DFT results

compound & space group & case & functional & result \\
\hline
Mn4Zn3GaSi4 & Amm2, No. 38 & - & DFT (r2SCAN) & mass density 5.978 g/cm³; mean distance to the closest neighbouring atom 2.454 angstrom; unit cell dimension a 5.291 angstrom; lattice parameter b 5.290 angstrom; unit-cell parameter c 11.87 angstrom; mean Si-site bond distance (CN = 9) 2.550 angstrom \\
MgCd3Hg2Te6 & P3m1 & +3.6% uniaxial strain along [1-100], other dimensions held & MACE-MPA-0 (machine-learned potential) & softest optical mode frequency at q = 0 (negative if unstable) 17.41 cm^-1 \\
ZrAg5 & P4/mmm, No. 123 & - & DFT (PBEsol) & elastic stiffness constant C33 150.3 GPa; elastic stiffness constant C44 61.69 GPa; unscreened plasma energy averaged over polarisation directions 5.624 eV; Drude plasma frequency for light polarized in the basal plane 6.029 eV; Drude plasma frequency for light polarized along c 4.711 eV; (ρλ)_avg over directions 11.28 10⁻¹⁶ Ω m² \\
Ba2LaNbO6 & C2/m, No. 12 & -2% uniaxial strain along [100] & mBJ & calculated minimum direct energy gap 4.221 eV \\